Simulation summary

Task: estimate the HSE06 on r²SCAN+rVV10 geometries result for B1-phase Al₀.₆₇Sc₀.₃₃N with B occupying 16.7% of cation sites (stress-free, one quasi-random Al24Sc16B8N48 cell) (remark: the same calculation in r2SCAN+rVV10 missed its lab check).
Answer: relative energy with respect to the wurtzite phase 128.8 meV per formula unit

Task: estimate the ωB97M-V//r²SCAN+rVV10 result for the reaction Hf(hfac)* + F* + Hhfac(g) → Hf(hfac)2* + HF(g) at a top Hf atom (originally bonded to already come out onto the surface, 6.3 Å from its site, and has 6 F) on fluorinated monoclinic HfO2(-111), with 18.3 F per nm² (in a rebuilt form of the surface, 1.31 nm² cell) (remark: not checked against measurements; crowded by its periodic images; the surface has many rebuilt forms, and lower ones may exist; the surface is metastable, as it has a lower form).
Answer: reaction energy of ligand uptake -1.08 eV

Q: What does hybrid DFT (HSE06) give for interstitial H in diamond-cubic Ge (space group Fd-3m) (charge -1) (remark: from a small supercell, whose images affect the defect strongly)?
A: The d(H–Ge) to the closest Ge atom is 1.68 Å, the radial force constant of the shortest H–Ge pair is 4.8 eV/Å², the distance from H to each of its 2nd to 4th closest Ge neighbours is 2.56 Å, the radial force constant kr between H and each of the 2nd to 4th closest neighbouring Ge atoms is -0.4 eV/Å², the hydrogen–germanium separation for the 5th to 7th closest neighbouring germanium atoms is 2.80 Å and the H–Ge stretching force constant for the 5th to 7th nearest Ge atoms is 0.8 eV/Å².

Q: What does transition-state theory on optB88-vdW//r²SCAN+rVV10 give for the reaction [C5H9O2]* + HfCp(NMe2)3 → NMe2* + [C5H9O2]Hf(C5H5)(NMe2)2* (HfCp(NMe2)3 = (cyclopentadienyl)tris(dimethylamido)hafnium) at a full inhibitor layer of pivalic acid (bound by tBuCOOH + OH* → C5H9O2* + H2O; 3.3 per nm²) on amorphous HfO₂ surface bearing 6.7 OH groups per nm² (1.19 nm² cell, gas at 10 Pa) (remark: not checked against measurements; from a constrained structure, not a true saddle; one patch of a glass that a learned potential made; with estimated vibrations)?
A: The log10 of the first-order rate constant for reaction of the adsorbed species, in s⁻¹, at 250 °C is -20.1.

Q: What does ωB97M(2)//PBE0-D3(BJ) give for the gas-phase reaction CH2CHOH → CH2CO + H2 (remark: the same calculation in ωB97M-V missed its lab check on main-group barriers)?
A: The activation enthalpy at 298 K (one step) is 353.9 kJ mol⁻¹.

Task: estimate the CCSD(T)//PBE0-D3(BJ) result for the gas-phase reaction HfH4 → HfH3 + H (remark: not checked against measurements).
Answer: bond dissociation energy at 298 K (as an enthalpy) 333.7 kJ mol⁻¹

Q: What does DFT (r2SCAN) give for F-43m InP containing 6.1×10²⁰ cm⁻³ of Se_P defects (3.12% of P sites) (periodic array of neutral dopants, at the undoped r2SCAN+rVV10 lattice, no spin-orbit coupling) (remark: not checked against measurements)?
A: The EF relative to the CB edge (undoped host, rigid bands, equal number of added electrons) is 0.920 eV and the density of states at EF with the host bands unperturbed and EF shifted to give the same electron concentration is 3.7e+21 per eV per cm³.

Q: What does HSE06 + Boltzmann transport with a constant relaxation time give for CaAgBi (space group P63/mmc) (r2SCAN structure) (remark: the same calculation in r2SCAN missed its lab check on Hall coefficients for a constant mean free path; without dispersion, so weakly bound layers or chains may lie too far apart; its Fermi surface is small, so slight doping could change this greatly; the mean Hall coefficient's sign depends on the scattering that is assumed; so anisotropic that a polycrystal's value can lie far from the mean)?
A: The ordinary low-field Hall coefficient RH for B ∥ a at 295 K (negative for electrons) is -1090 ×10⁻¹⁰ m³/C, the ordinary Hall resistivity per unit field ρH/B at 295 K for weak B along c (negative for electron-like conduction) is -4390 ×10⁻¹⁰ m³/C and the ordinary Hall effect (OHE) coefficient averaged over orientations at 295 K (weak field, negative for electrons) is -2190 ×10⁻¹⁰ m³/C.

Q: What does HSE06-D3(BJ)//r²SCAN+rVV10 give for the reaction Cd* + 2 F* + 2 Hhfac(g) → Cd vacancy + Cd(hfac)2(g) + 2 HF(g) at a top Cd atom (originally bonded to 7 F) on (111) facet of CdF₂ (1.50 nm² cell) (remark: r2SCAN+rVV10 missed its lab check on which materials etch)?
A: The overall reaction energy, normalised to the number of atoms removed is 3.05 eV.

Q: What does r²SCAN+rVV10 give for an inhibitor layer of (dimethylamino)trimethylsilane (bound by SiMe3(NMe2) + H* → SiC3H9* + C2H7N) on model native oxide of W: a-WO₃, 4.1 OH nm⁻² (1.46 nm² cell, 0.7 molecules per nm²) (remark: one patch of a glass that a learned potential made; sensitive to the site)?
A: The ⟨d(Si–O)⟩ for bonds to the surface is 1.69 Å, the mean charge of a molecule's largest adsorbed fragment from Bader analysis is 0.91 e and the μ_cell(inhibited) − μ_cell(uninhibited), positive for the positive end outward is 0.34 e Å.

Task: estimate the DFT (PBEsol) result for sphalerite-structure Ga₀.₇₅Sc₀.₂₅N:Y (16.7 at.% of cations) (stress-free, one quasi-random Ga28Sc12Y8N48 cell) (remark: not checked against measurements).
Answer: a-axis lattice constant 4.704 Å

Task: estimate the RPBE//r²SCAN+rVV10 result for the etch step *In + *OH + HBr(g) → *In-Br + H2O(g) (HBr turning OH into H2O, with its Br going to In; once the site has reacted with 1 HBr) on a-InGaZnO₄ surface, no adsorbates (1.16 nm² cell) (remark: not checked against measurements; one patch of a glass that a learned potential made; other bonds change too; the reference surface relaxed to a lower form).
Answer: backward barrier from the adsorbed product state 1.41 eV and overall activation barrier including product desorption (maximum energy increase from any state to a subsequent one) 0.87 eV

Task: estimate the r²SCAN+rVV10//rev-vdW-DF2 result for the formation of CH₃O* and H* from CH₃OH* on the Ru(0001) slab with EtCp preadsorbed at a surface density of 1.3 nm⁻² (1.59 nm² cell) (remark: the same calculation in rev-vdW-DF2 missed its lab check on clean surfaces' barriers).
Answer: transition-state energy relative to the adsorbed reactant 0.57 eV and reverse barrier referenced to the products adsorbed separately 1.31 eV

Task: estimate the r²SCAN+rVV10 result for a surface O atom (bonded to H and Si, and to Hf of the adsorbate; level with the adsorbate-free surface's top heavy atom) beside intact adsorbed Hf(OEt)4 on (101) surface of α-cristobalite SiO₂ with a single-silanol density of 4.9 nm⁻² (coverage 0.61 per nm²) (remark: at best metastable, as a reacted form is lower).
Answer: O–H bond length 0.97 Å, O–Si bond length 1.65 Å and bond length between surface O and adsorbate Hf 2.39 Å

Q: What does HSE06 + Boltzmann transport with a constant relaxation time give for Rh5B4 (space group P63/mmc) (r2SCAN structure) (remark: the same calculation in r2SCAN missed its lab check on Hall coefficients for a constant mean free path; a component's sign depends on the scattering that is assumed)?
A: The ordinary low-field Hall coefficient RH for B ∥ a at 295 K (negative for electrons) is 4.93 ×10⁻¹⁰ m³/C, the ordinary Hall resistivity per unit field ρH/B at 295 K for weak B along c (negative for electron-like conduction) is -0.929 ×10⁻¹⁰ m³/C and the ordinary Hall effect (OHE) coefficient averaged over orientations at 295 K (weak field, negative for electrons) is 2.97 ×10⁻¹⁰ m³/C.

Q: What does HSE06 (relaxed in HSE06) give for fluorine substituting for oxygen in amorphous indium gallium zinc oxide (In:Ga:Zn = 1:3:6) (at an O site originally bonded to In at 2.12 Å, Zn at 2.15 Å, In at 2.29 Å, In at 2.41 Å) (remark: a learned potential made the glass; not checked against measurements; one site in one model)?
A: The (+1/-1) thermodynamic transition level below the conduction band edge is -0.28 eV.

Task: estimate the r²SCAN-D4/SMD//B3LYP-D4 with no outer waters result for the aqueous equilibrium [Cu(NH3)(H2O)4]²⁺ + NH3 ⇌ [Cu(NH3)2(H2O)4]²⁺ (remark: the same calculation in ωB97M-V/SMD missed its lab check; the method's mean absolute error on like measurements is 8.8 log units).
Answer: base-10 logarithm of the binding constant K at 25 °C 8.4

Task: estimate the harmonic transition-state theory on RPBE//rev-vdW-DF2 result for SiH₄(a) → SiH₃(a) + H(a) on Si-terminated t-MoSi₂(112) predosed to a coverage of 14.5 F atoms/nm² (1.24 nm² cell) (remark: the surface itself rearranges; the layer has a lower arrangement that the search missed; the barrier may be too high, as the path starts above the reactants' lowest state; the saddle has no imaginary mode on a rigid slab; the layer rearranges into a higher form than its reference, and a lower one may exist; may include a further rebuilding of the surface; the reactant is unbound in this method, so this means little).
Answer: log10(kf/s⁻¹) at 200 °C -8.1, log10(kf/s⁻¹) at 300 °C -4.8 and log10(kf/s⁻¹) at 400 °C -2.5

Task: estimate the r²SCAN+rVV10 result for the reaction Ru(EtCp)2 → C14H17Ru* + H* (by C-H scission, on the surface's metal atoms; Ru(EtCp)2 = bis(ethylcyclopentadienyl)ruthenium) at a full inhibitor layer of trimethoxy(phenyl)silane (bound by SiPh(OMe)3 → SiC8H11O2* + CH3O*; 1.1 per nm²), less one molecule per cell, on bare TiN(100) (1.78 nm² cell) (remark: not checked against measurements; from a constrained structure, not a true saddle; other bonds change too).
Answer: apparent activation energy relative to the separated reactants -0.15 eV, reaction barrier from the adsorbed state 1.11 eV and transition-state destabilization by the inhibitor (positive if raised), inhibited minus uninhibited surface at their respective best sites -0.48 eV

Q: What does rev-vdW-DF2//r²SCAN+rVV10 give for the reaction Si-H* + Si3H8 → Si-SiH2(SiH3)* + SiH4 on H-capped silicon (100)-(2×1) surface, one H on each atom of the dimers (1.18 nm² cell) (remark: r2SCAN+rVV10 missed its lab check on barriers)?
A: The reaction barrier from the adsorbed state is 2.16 eV and the apparent activation energy relative to the separated reactants is 1.71 eV.

Task: estimate the r²SCAN-D4//ωB97X-D3(BJ) result for the gas-phase ion-pair formation e⁻ + GeCl2(OtBu) → GeCl(OtBu)⁺ + Cl⁻ + e⁻ (remark: not checked against measurements).
Answer: reaction threshold energy from thermochemistry at 0 K 7.50 eV

Task: estimate the PBE0-D3(BJ) result for gaseous ScCp2(NCO).
Answer: shortest Sc-C bond length (center to ligand) 2.456 Å, longest Sc–C distance from central atom to ligand 2.470 Å, Sc-N bond distance, center to ligand 2.039 Å, IAO partial charge of the central Sc atom 1.34 e and Bader charge of the central Sc atom 1.90 e

Task: estimate the RPBE//rev-vdW-DF2 result for an adlayer of SiCl on Si-terminated tetragonal WSi2(112) (1.24 nm² cell) (remark: not checked against measurements).
Answer: adlayer energy of formation normalized per adsorbate, 0.8 adsorbates per nm², reference gases SiH₄, HCl and H₂ -0.64 eV, adlayer energy of formation normalized per adsorbate, 3.2 adsorbates per nm², reference gases SiH₄, HCl and H₂ -0.82 eV and adlayer energy of formation normalized per adsorbate, 8.0 adsorbates per nm², reference gases SiH₄, HCl and H₂ -0.60 eV

Task: estimate the r²SCAN+rVV10 result for rock salt Al0.67Sc0.33N with Ge on 12.5% of the cation sites and compensating vacancies on 4.17% of the cation sites (stress-free, one quasi-random Al24Sc16Ge6N48 cell).
Answer: cell volume normalized per cation site 18.93 Å³

Q: What does PBEsol on rescaled r²SCAN geometries give for Cl trapped at a vacancy in Ta (space group Im-3m) (Cl next to 5 Ta, including the vacancy's formation, Cl taken from HCl with release of H2) (remark: not checked against measurements)?
A: The energy of solution ΔE_sol (ZPE not included) is 2.39 eV and the zero-point-corrected dissolution energy (zero-point term from r²SCAN) is 2.38 eV.

Q: What does DFT (PBEsol) give for ZrO₂:Y (Pca2₁, Y on 12.5% of cation sites, 3.12% of O sites vacant for charge balance), dopants filling adjacent (010) cation planes in turn (stress-free, Zr28Y4O62 cell, single domain, axis 1 the long one and 3 along the polarization as counted from fluorite) (remark: not checked against measurements; the polar phase is strongly distorted)?
A: The piezoelectric charge constant d31 is 1.3 pm/V, the piezoelectric charge constant d32 is -2.8 pm/V, the piezoelectric charge constant d15 is 1.2 pm/V and the piezoelectric charge constant d24 is 14.7 pm/V.

Q: What does PBE0-D3(BJ)//ωB97X-D3(BJ) give for gaseous Bi(OH) (name: hydroxobismuth) (remark: not checked against measurements)?
A: The vertical ionization energy is 7.90 eV, the adiabatic ionization energy is 7.85 eV, the EA_vert is 1.00 eV, the EA_ad is 1.13 eV and the anion VDE is 1.16 eV.

Q: What does scalar-relativistic ωB97M-V give for the yttrium–antimony neutral-atom pair in isolation (lowest electronic state found, relative to the separate atoms) (remark: not checked against measurements)?
A: The energy relative to the separated atoms at R = 0.7 Å is 996.9 eV, the energy relative to the separated atoms at R = 0.8 Å is 598.6 eV, the energy relative to the separated atoms at R = 0.9 Å is 373.4 eV, the energy relative to the separated atoms at R = 1 Å is 243.3 eV, the energy relative to the separated atoms at R = 1.1 Å is 163.7 eV and the energy relative to the separated atoms at R = 1.2 Å is 111.9 eV.

Q: What does HSE06 ΔSCF on r²SCAN+rVV10 geometries give for a C atom (bonded to 3 H and C; one of 3 alike) of intact adsorbed InEt3 on hydroxylated alpha-phase Al₂O₃ (0001) with 15.3 × 10¹⁴ bridging OH groups per cm² (coverage 0.73 per nm²) (remark: not checked against measurements)?
A: The core-level C 1s binding-energy shift (relative to C bonded to 3 H and C in gaseous InEt3) is -1.36 eV.

Task: estimate the DFT (r2SCAN) result for an O atom (bonded to 1 In and 3 Zn; 3.41 Å from the defect) at interstitial H (charge -1; as a hydroxyl; nearest metals Zn at 2.3 Å, Zn at 2.4 Å, Zn at 2.4 Å, Zn at 2.5 Å and In at 2.8 Å) in amorphous In-Zn mixed oxide with a molar In-to-Zn ratio of 1:5 (remark: such values missed their lab check; a learned potential made the glass; it may ionize in a larger cell; metals trap two of the electrons, and in HSE06 such forms are almost never as stable as charge +1).
Answer: nuclear quadrupole coupling constant C_Q of ¹⁷O 2.58 MHz and asymmetry parameter η of the electric field gradient tensor 0.85

Task: estimate the LAK result for orthorhombic Pd₃Pb₂As (space group Cmc2₁, orthorhombic) (r2SCAN structure, axes c < b < a).
Answer: specific Sharvin conductance, (111) plane 0.320 ×10¹⁵ S/m²

Task: estimate the DFT (r2SCAN) result for Si vacancy in Ni3Si (space group Pm-3m) (remark: it's magnetic in only some functionals).
Answer: point-defect relaxation volume from a 216-site supercell calculation -3.0 Å³ and vacancy-to-nearest-Ni distance 2.44 Å